DFT results

Al2 Ni1 Rh1 in P3m1 was studied in PET-OMat-S (machine-learned potential), where its frequency of the lowest Γ-point optical mode (negative values denote imaginary frequencies) equals 97.40 1/cm.

Within AM05, Li3N in P6/mmm (+1% biaxial strain in the (0001) plane) is found to have a frequency of the lowest Γ-point optical mode (negative values denote imaginary frequencies) of -59.65 1/cm.

hcp rhenium in P6₃/mmc was studied in PBE, where its frequency of the lowest Γ-point optical mode (negative values denote imaginary frequencies) equals 69.39 1/cm.

Within LDA, Co1 Ni1 Si4 in P4/mmm is found to have a frequency of the lowest Γ-point optical mode (negative values denote imaginary frequencies) of 189.7 1/cm.